{"formula": "YHOSe(100) slab", "sg": "P21/m, monoclinic", "case": "20.6 Å thin film", "xc": "HISS", "ionization potential [eV]": 5.99}
{"formula": "Ag2Cr2SiS6(010) slab", "sg": "C2/m, monoclinic", "case": "5.1 Å thin film", "xc": "hybrid DFT (HSE06)", "remark": "not the ground state", "ionization potential [eV]": 5.30}
{"formula": "SrZrSe3", "sg": "Pnma", "case": "(010) surface, 3.9 Å film", "xc": "HISS", "ionization potential [eV]": 7.03}
{"formula": "AuGaTe3(010) slab", "sg": "P-1, triclinic", "case": "12.8 Å thin film", "xc": "hybrid DFT (HSE06)", "ionization potential [eV]": 4.85}